We ran PBEsol on the band of the O-H stretch of weakly hydrogen-bonded OH bonded to Si (one mode per cell) at the reacting site before the step O-H* + RuCp2 → O-Ru(C5H5)* + CpH on hydroxylated α-cristobalite SiO$_2$(101) (single silanols, 4.9 OH/nm²) (cell area 1.6 nm²) (remark: such values missed their lab check in r2SCAN+rVV10) and found that its band position (harmonic approximation) is 3493 cm^-1.